{"formula": "fourth transition state in the aqueous cleavage of the Ge-N bond of GeF3-NH2 (a cluster model of the oxidised surface of a nitride of Ge) by F⁻", "case": "3 further explicit waters, etchant at 1 mol/L, associative path; at this point: Ge-F forms", "xc": "B3LYP-D4/C-PCM", "r(Ge–N_leaving) [Å]": 1.959, "magnitude of the imaginary wavenumber [cm-1]": 119, "germanium–fluorine separation along the forming bond [Å]": 2.753, "attack angle relative to the bond to the leaving group [deg]": 65}
{"formula": "third transition state in the aqueous cleavage of the Ge-N bond of GeF3-NHGe(OH)3 (a cluster model of the oxidised surface of a nitride of Ge) by HF2⁻", "case": "3 further explicit waters, etchant at 1 mol/L, associative path; at this point: 2 H transfers", "xc": "B3LYP-D4/C-PCM", "r(Ge–N_leaving) [Å]": 1.898, "magnitude of the imaginary wavenumber [cm-1]": 931}